| Formula | Space group | Theory | Result |
|---|---|---|---|
| CeYH2I4 | P-6m2 | r2SCAN+rVV10 | hole mass (in the ab plane) 24 m_e |
| BaPd3Ag9 | C2/m | r2SCAN meta-GGA | absorption of a small sphere in water (400 to 700 nm) 28 μm²/μm³; absorption of a small sphere in water (700 to 1350 nm) 5.2 μm²/μm³ |
| K3In3RuO8 | R-3m | r2SCAN shifted to the HSE06 gap | refractive index at long wavelengths 1.97; electronic permittivity 3.87; refractive index at 589 nm 1.76; birefringence at long wavelengths 0.193; birefringence at 589 nm 0.082; onset of direct absorption at 1 per μm 1.88 eV |
| Sn4SbTe7 | P-3m1 | r2SCAN+rVV10 | interband ε2 (3 eV) 21; interband ε2 (5 eV) 4.5 |
| VNi3Ga2 | P4/mmm | r2SCAN meta-GGA | quadrupole coupling size (Ga) 5.59 MHz; highest NQR line (Ga) 2.79 MHz |
| RbZnScF6 | Imma | r2SCAN meta-GGA | calculated least direct gap 5.40 eV |
| Ni4Pt3Zn | Pmma | r2SCAN meta-GGA | volume 13 Å³/atom |
| Hf2ZrNi3PdAs4 | Pm | r2SCAN meta-GGA | states at the Fermi level per eV per atom of its element (Hf 5d) 0.16; states at the Fermi level per eV per atom of its element (Zr 4d) 0.20; states at the Fermi level per eV per atom of its element (Ni 3d) 0.14; states at the Fermi level per eV per atom of its element (Pd 4d) 0.057; states at the Fermi level per eV per atom of its element (As 4s) 0.004; states at the Fermi level per eV per atom of its element (As 4p) 0.059 |
| La2Ni3IrGe4 | P4mm | r2SCAN meta-GGA | permittivity at 633 nm (ε1) -3.3; permittivity at 633 nm (ε2) 14 |
| C8H16Br2S2Se | C2/c | r2SCAN+rVV10 shifted to the HSE06 gap | refractive index at long wavelengths 2.01; electronic permittivity 4.06; refractive index at 589 nm 2.13; birefringence at long wavelengths 0.381; birefringence at 589 nm 0.501; Abbe number 11 |
| HfNbMo14 | Cmmm | r2SCAN meta-GGA | width of hyperbolic range 0.00 eV; mean interband ε2 from 800 to 2500 nm 36 |
| Sc2Pt3CuSi4 | P-4m2 | r2SCAN meta-GGA | states at the Fermi level 0.44 per eV per atom |
| V2AuGa | P4/mmm | r2SCAN meta-GGA | states at the Fermi level 0.35 per eV per atom |
| Rb3ErF6 | Fm-3m | r2SCAN meta-GGA | mean electron effective mass 0.54 m_e |
| CoMo2Sb2O10 | C2/c | r2SCAN+U | bulk over shear modulus 1.72; longitudinal sound speed 3.90 km/s; transverse sound speed 2.23 km/s; mean sound speed 2.48 km/s; Debye temperature 310 K; minimum lattice thermal conductivity 0.82 W/(m K) |
| CsHg2Br5 | P21/m | r2SCAN+rVV10 | shear modulus 6.2 GPa; Young's modulus 16.6 GPa; Poisson ratio 0.33; density 5.75 g/cm³; hydrostatic bulk modulus 16.0 GPa; universal anisotropy index 0.60 |